DFT results

| compound | symmetry | case | functional | remark | result |
|---|---|---|---|---|---|
| Cu(111) with an adatom | - | added Cu atom (originally bonded to 3 Cu) carrying 2 Cl and 1 PMe3, 1.37 nm² cell | r2SCAN+rVV10 | a ligand lies nearer to the terrace than to the adatom; a state may be metastable | Bader charge of the Cu atom 0.33 e; total Bader charge of the ligands -0.91 e; outward displacement of the Cu atom 0.11 Å; length of the Cu atom's shortest bond to the surface 2.43 Å; number of the Cu atom's remaining bonds to the surface 3 |
| HfZrO4 (HZO) | P-1, #2 | Cu dopant on a Hf site, an ordered alloy | DFT-r2SCAN | this charge state isn't settled | Bader charge of the Cu atom (defect charge -1) 1.46 e |
| greenockite (cadmium sulfide) | - | Cu interstitial | r2SCAN+rVV10 | - | Bader charge of the Cu atom (defect charge +1) 0.44 e |